formula	symmetry	system	theory	result
Sr2Pa2O7	Fd-3m	helium interstitial (He_i)	SCAN	change in the cell's net magnetic moment due to a single helium interstitial 0.00 μB
Hf2ZrN2	R-3m	-	r2SCAN	enthalpy of formation -1.61 eV/atom